Simulation summary

MACE-MPA-0 (machine-learned potential) run on Co3FeScZr3 (No. 15) finished: enthalpy of formation = -0.3 eV per atom
optB88-vdW run on La4B2N5 (C2/m), neutral La vacancy (10-fold site), 33-atom cell finished: DOS within ~0.4 eV of EF = 0.137 states/eV per atom
PBEsol run on TlSrO2Br(010) slab (No. 11), 4.4 Å film finished: electron affinity = 3.4 eV
r²SCAN+SOC run on Al2Ga2NP3 (No. 6), cadmium substituting for aluminum (site 1 of 4), 1 in 8 finished: substitution energy E_sub = 2.5 eV
TASK run on LuNaSe2(11-20) slab (No. 166), 6.0 Å film finished: electron affinity = 1.9 eV
HSE06 run on Zn2TlCsSb2(11-20) slab (No. 164), 6.8 Å film finished: IP = 3.8 eV
rVV10 run on Re2Mo2S5Te3 (No. 6) finished: DOS within ~0.4 eV of EF = 0.448 states/eV per atom
HSE06 run on InAlSe2 (Cc), (010) surface, 8.7 Å film (remark: doubtful: it includes the strain energy of another functional's geometry) finished: surface formation energy = 0.1 J m-2
PBEsol+D3 run on Ga2InP2Sb(010) slab (No. 8), 6.2 Å film (remark: doubtful: it includes the strain energy of another functional's geometry) finished: surface formation energy = 0.8 J m-2
r²SCAN+D3(BJ) run on PtVSe4 (No. 12) finished: a = 24.19 Å, b lattice parameter = 3.609 Å, c-axis lattice parameter = 5.916 Å, mass per unit volume = 7.406 g/cc, mean nearest-neighbour distance = 2.451 Å, angle β between the conventional lattice vectors a and c = 102.6 °
SevenNet-l3i5 (machine-learned potential) run on Ca5RhPd4 (P4/mmm) finished: elastic modulus C44 = 22.56 GPa, Hill-averaged Poisson ratio = 0.362, longitudinal sound speed in the polycrystalline material = 3.950 km/s, polycrystalline transverse sound velocity = 1.839 km/s, ΘD (elastic) = 221.3 K
r2SCAN run on CrB-type NiB, sulfur substituting for boron, 1 in 12 finished: substitution energy E_sub = 3.0 eV